1. MgTl2Te4 (R-3m, no. 166): DFT (LDA) density of states N(E) averaged over approximately EF ± 0.2 eV 0.197 states/eV per atom
2. BaLaZn2Si2 (P-3m1), +2% biaxial strain in the (0001) plane, other dimensions held: DFT (r2SCAN) density of states N(E) averaged over approximately EF ± 0.2 eV 0.532 states/eV per atom, strain energy per atom 9.703 meV per atom, average in-plane normal stress (+ tensile, − compressive) 3.022 GPa
3. WSiC2 (Pmn2_1, no. 31): hybrid DFT (HSE06) density of states N(E) averaged over approximately EF ± 0.2 eV 0.322 states/eV per atom
4. RhAl5 (P-62m, no. 189): LDA (VWN) density of states N(E) averaged over approximately EF ± 0.2 eV 0.549 states/eV per atom
5. ZrAuZn2 (Fm-3m, no. 225): WC density of states N(E) averaged over approximately EF ± 0.2 eV 0.503 states/eV per atom, mean magnitude of the group velocity on the Fermi surface 4.440 10⁵ m/s
6. Ba5In (P4/mmm, no. 123), (100) biaxial strain, ε = +1.2%: rev-vdW-DF2 density of states N(E) averaged over approximately EF ± 0.2 eV 1.474 states/eV per atom
7. Co2HfSi2 (I4/mmm): hybrid DFT (HSE06) density of states N(E) averaged over approximately EF ± 0.2 eV 0.286 states/eV per atom
8. LaRh2Zn3 (P6/mmm, no. 191), under uniaxial strain of +2% in the [1-100] direction: DFT-PBEsol density of states N(E) averaged over approximately EF ± 0.2 eV 0.515 states/eV per atom, strain energy per atom 1.504 meV per atom, σ (uniaxial, tension positive) 1.429 GPa
9. ordered SrZnGe0.5Sn0.5 (P-6m2, no. 187), using the Ba2Zn2GeSn cell parameters: DFT (r2SCAN) (remark: doubtful) density of states N(E) averaged over approximately EF ± 0.2 eV 0.253 states/eV per atom, intraband plasma frequency ωp (isotropic average) 1.977 eV, in-plane Drude plasma frequency 2.329 eV, intraband plasma frequency ωp (E ∥ c) 0.932 eV
10. ZrMo2CN2 (I4mm, no. 107): hybrid DFT (HSE06) density of states N(E) averaged over approximately EF ± 0.2 eV 0.331 states/eV per atom
11. Ca2N2F (C2/c), +1% biaxial strain in the (001) plane: r²SCAN-L density of states N(E) averaged over approximately EF ± 0.2 eV 0.286 states/eV per atom
12. La2PtZnN (P4/mmm, no. 123): MS-B86bl density of states N(E) averaged over approximately EF ± 0.2 eV 0.479 states/eV per atom
13. Re5Ga (Cmmm, no. 65), using the Mn5Ga cell parameters: DFT (LDA) density of states N(E) averaged over approximately EF ± 0.2 eV 0.601 states/eV per atom
14. CoAl (P2_13, no. 198): DFT-PBEsol density of states N(E) averaged over approximately EF ± 0.2 eV 0.816 states/eV per atom
15. 1T-NbTe2 (P-3m1), -0.5% uniaxial strain along [1-100]: SCAN density of states N(E) averaged over approximately EF ± 0.2 eV 0.632 states/eV per atom, mean magnitude of the group velocity on the Fermi surface 4.581 10⁵ m/s
16. La2NiP2 (I4/mmm), -1.5% biaxial strain in the (100) plane: hybrid DFT (HSE06) density of states N(E) averaged over approximately EF ± 0.2 eV 0.160 states/eV per atom, strain energy per atom 4.721 meV per atom, average in-plane normal stress (+ tensile, − compressive) -2.046 GPa
17. MgRh2Si (P4/mmm, no. 123): hybrid DFT (HSE06) density of states N(E) averaged over approximately EF ± 0.2 eV 0.295 states/eV per atom, mean magnitude of the group velocity on the Fermi surface 5.641 10⁵ m/s
18. SrMgCu2Ga2 (P-3m1), on the lattice of SrMgAu2Ga2: hybrid DFT (HSE06) density of states N(E) averaged over approximately EF ± 0.2 eV 0.346 states/eV per atom
19. Cu5As (Cmmm, no. 65): DFT (r2SCAN) density of states N(E) averaged over approximately EF ± 0.2 eV 0.299 states/eV per atom, Voigt–Reuss–Hill shear modulus 45.09 GPa, isotropic Young's modulus in the Voigt–Reuss–Hill (VRH) scheme 122.5 GPa, VRH Poisson's ratio 0.358, aggregate compressional wave velocity VP 4.802 km s⁻¹, polycrystalline transverse sound velocity 2.258 km s⁻¹
20. BaMgCd (P-6m2, no. 187): DFT (LDA) (remark: doubtful: it relaxed to a cell whose proportions differ from the given one's by over 8%) density of states N(E) averaged over approximately EF ± 0.2 eV 0.756 states/eV per atom, mean magnitude of the group velocity on the Fermi surface 4.284 10⁵ m/s
21. WMn2Pt (P4/mmm, no. 123): DFT (LDA) density of states N(E) averaged over approximately EF ± 0.2 eV 0.952 states/eV per atom, mean magnitude of the group velocity on the Fermi surface 3.371 10⁵ m/s, spin polarization ratio near the Fermi energy -10.73 %, maximum site-projected spin moment 0.792 Bohr magnetons
22. CdNbPd2 (P4/mmm, no. 123): r²SCAN+rVV10 density of states N(E) averaged over approximately EF ± 0.2 eV 0.466 states/eV per atom, mean magnitude of the group velocity on the Fermi surface 5.578 10⁵ m/s
23. MgNi2Ga (P4/mmm, no. 123), using the MgPd2Ga cell parameters: vdW-DF-cx density of states N(E) averaged over approximately EF ± 0.2 eV 0.688 states/eV per atom, mean magnitude of the group velocity on the Fermi surface 4.070 10⁵ m/s, maximum site-projected spin moment 0.000 Bohr magnetons
24. BaIrRhC2 (I-4m2, no. 119): hybrid DFT (HSE06) density of states N(E) averaged over approximately EF ± 0.2 eV 0.138 states/eV per atom, Voigt–Reuss–Hill shear modulus 57.48 GPa, isotropic Young's modulus in the Voigt–Reuss–Hill (VRH) scheme 150.9 GPa, stiffness matrix element C11 283.3 GPa, stiffness matrix element C12 166.2 GPa, stiffness matrix element C13 47.62 GPa